DFT results

| Compound | System | Theory | avg. In-host bond length (In in atomic layer 2) [Å] | Average length of the In–host bonds in the third atomic layer, in the trough between dimer rows [Å] | Average In bond length to host neighbours, layer 4 (between dimer rows) [Å] | ⟨d(In–host)⟩, layer 4, under a dimer row [Å] | Average In–host bond length for In in the sixth atomic layer [Å] | Mean bond length of In to its host neighbors in the ninth layer [Å] |
|---|---|---|---|---|---|---|---|---|
| clean 2×1 Si(001) with all top-layer sites occupied by arsenic | neutral In atom on Si's site, 2.36 nm² surface cell | r2SCAN+rVV10 | 2.62 | 2.58 | 2.56 | 2.51 | 2.54 | 2.53 |